reduced-density amorphous InGaZnO<sub>4</sub> (ρ = 4.75 g cm⁻³), Ga atom (bonded to 4 O at 1.83 to 1.91 Å), non-defective cell, melt-quench realization 7
functional: r²SCAN with semicore states
remark: such values missed their lab check; a learned potential made the glass
⁷¹Ga C_Q: 19.6 MHz

amorphous In-Ga-Zn oxide (In:Ga:Zn = 1:4:1), Ga atom (bonded to 4 O at 1.83 to 1.89 Å), defect-free, quenched sample 1
functional: DFT (r2SCAN)
remark: such values missed their lab check; a learned potential made the glass
⁷¹Ga C_Q: -20.3 MHz
EFG asymmetry parameter η: 0.47

Ga<sub>2</sub>O<sub>3</sub> in the amorphous state, Ga atom (neighbours O at 1.78, 1.84, 1.85 and 1.86 Å; nearest metal Ga at 2.80 Å; 2.35 Å from the defect) at an O vacancy (charge +2; the missing O was bonded to 3 Ga; nearest metals Ga at 2.2 Å, Ga at 2.4 Å, Ga at 2.7 Å, Ga at 3.4 Å and Ga at 3.5 Å)
functional: DFT (r2SCAN)
remark: such values missed their lab check; a learned potential made the glass; the sign means little, as η is near 1
⁷¹Ga C_Q: 18.7 MHz
EFG asymmetry parameter η: 0.89

amorphous In-Ga-Zn oxide (In:Ga:Zn = 1:3:2), Ga atom (bonded to 4 O; 2.67 Å from the defect) at an O vacancy holding two H (charge 0; as two H on metals; the missing O was bonded to 2 Ga and 1 Zn; nearest metals Ga at 1.9 Å, Ga at 2.0 Å, Zn at 2.2 Å, Ga at 3.1 Å and Ga at 3.2 Å)
functional: DFT (r2SCAN)
remark: such values missed their lab check; a learned potential made the glass
⁷¹Ga C_Q: 17.5 MHz
EFG asymmetry parameter η: 0.67